- NaCuZrS$_{3}$ (space group Cmcm, No. 63): r²SCAN, of the electrons alone, at long wavelengths birefringence 0.814, refractive index 2.824